{"formula": "CdCu2SiS4", "sg": "Ama2", "xc": "DFT (LDA)", "density of states within about 0.4 eV of the Fermi level [states/eV per atom]": 0.226}